Calculated properties

HSE06-D3(BJ) predicts that the band of the O-H stretch of OH bonded to Si (4 modes per cell) on α-cristobalite SiO2(101) slab bearing 4.9 single silanols (≡Si-OH) per square nanometer of surface (slab model with a cell area of 1.6 nm²) has a mean length of the bonds involved in the stretch of 0.960 Å.

rev-vdW-DF2 gives the band of the Si-H stretch of SiH bonded to three Si (one mode per cell) at the reacting site after the step SiH3CH3(g) → SiH2CH3* + H* (at neighbouring atoms of two dimers in one row (bare Si and bare Ge)) on bare silicon (001) surface with a 2×1 reconstruction (slab model with a cell area of 2.4 nm²) (remark: the product may have lower forms) a mean length of the bonds involved in the stretch of 1.509 Å.